r²SCAN predicts that silicon on the hafnium site next to interstitial copper in monoclinic HfO2 (space group P2_1/c, #14) (lowest-energy configuration for each charge state) (remark: not checked against measurements) has a lowest principal value of the elastic dipole (positive if it expands the crystal) (charge +3, Fermi level at the valence band top) of -9.9 eV, a middle principal value of the elastic dipole (positive if it expands the crystal) (charge +3, Fermi level at the valence band top) of 6.0 eV and a highest principal value of the elastic dipole (positive if it expands the crystal) (charge +3, Fermi level at the valence band top) of 12.2 eV.
rev-vdW-DF2 gives the reaction MoH2Cp2(g) + Si2H6(g) → MoSi2(s) + CpH(g) + 5/2 C2H2(g) + 7/2 H2(g) (remark: this method missed its lab check, putting depositions too far uphill) an electronic reaction energy of 3.55 eV, a reaction free energy with each gas at 1 bar (200 °C) of -0.02 eV, a reaction free energy with each gas at 1 bar (300 °C) of -0.70 eV and a reaction free energy with each gas at 1 bar (400 °C) of -1.38 eV.
rev-vdW-DF2//r2SCAN+rVV10 gives the reaction GeH3* → GeH2* + H* (decomposition of an adsorbed fragment; the group's H moves to a surface Si atom that is bonded to its site, and its Ge atom bonds to a surface Si atom that is bonded to its site) at neighbouring atoms of two dimers in one row (Si-GeH3 and Si-H) on otherwise clean Si(001)-2×1 (2.36 nm² cell) (remark: not checked against measurements; a state with two lone dangling bonds may have a lower, spin-polarized form; the path was followed in a higher electronic state) a reaction energy of -0.24 eV.
r2SCAN+rVV10 gives N-substituted o-HfO2 (Pca2₁, polar) with N on 3.12% of anion sites and compensating vacancies on 1.56% of O sites (Hf32O61N2 supercell, cell shape and volume relaxed to zero stress) a mean Born effective charge of Hf of 5.16 e, a mean Born effective charge of O of -2.61 e and a mean Born effective charge of N of -3.05 e.